N₃S₄Br (space group P2₁/m, #11) by r2SCAN+D4 → atomic volume 23.0 Å³/atom
GdBrCl (space group P63mc) by r2SCAN+rVV10 → calculated band gap 0.88 eV
LuCuSb₂ (space group P4/nmm, #129) by DFT-r2SCAN → heat of formation -0.57 eV per atom
BaBe₂(BO₃)₂ (space group C2/m, #12) by DFT-r2SCAN → calculated direct band gap 6.05 eV
Ca6WMoO12 (space group R-3) by DFT-r2SCAN → heat of formation -3.00 eV per atom
Sr7V2H2O9 (space group Immm) by DFT-r2SCAN → calculated band gap 0.61 eV
Cs₂AgCrCl₆ (space group P3̄m1, #164) by r2SCAN+U → heat of formation -1.66 eV per atom
PaIrIn (space group P-62m) by DFT-r2SCAN → density ρ 14.04 g/cc, energy of cohesion 6.02 eV per atom, N(E_F) 0.338 per eV per atom
manganese thiophosphate (space group C2/m, #12) by DFT-r2SCAN → net magnetization 0.00 Bohr magnetons per atom
Cs₂Hf₂O₅ (space group C2/m, #12) by DD-r2SCANH with spin-orbit coupling → calculated band gap 6.93 eV
CaThO₃ (space group Pnma, #62) by DFT-r2SCAN → heat of formation -3.63 eV per atom
Cs₂Ba₂U₂O₉ (space group C2, #5), no spin by DFT-r2SCAN → density ρ 6.90 g/cc, energy of cohesion 5.88 eV per atom
LuScF₆ (space group Fm3̄m, #225) by DFT-HSE06 → calculated band gap 9.45 eV
KMn₂O(BO₃) (space group C2, #5), start: HSE06 by spin-polarised G0W0@HSE06 → separation between the conduction band edge and the lowest unoccupied d level in G₀W₀ starting from HSE06 3.05 eV
CoMnTc₂O₆ (space group R3, #146) by r2SCAN+U → max. atomic moment 4.04 Bohr magnetons, magnetization 0.21 T, E(lowest non-FM order) − E(FM) -166 meV per magnetic atom
GdRu₂SiC (space group Cmcm, #63) by DFT-PBE → net magnetization 0.00 Bohr magnetons per atom